- gaseous Co(acac)(C4H6), name: (acetylacetonato)(butadiene)cobalt: G0W0@ωB97X-D3(BJ)//ωB97X-D3(BJ) (remark: not checked against measurements; spin-contaminated) vertical ionization energy from occupied level 37 (counted from the HOMO, degenerate levels as one) 20.6 eV, vertical ionization energy from occupied level 38 (counted from the HOMO, degenerate levels as one) 22.4 eV, vertical ionization energy from occupied level 39 (counted from the HOMO, degenerate levels as one) 23.2 eV, vertical ionization energy from occupied level 40 (counted from the HOMO, degenerate levels as one) 23.7 eV, vertical ionization energy from occupied level 41 (counted from the HOMO, degenerate levels as one) 24.4 eV, vertical ionization energy from occupied level 42 (counted from the HOMO, degenerate levels as one) 25.8 eV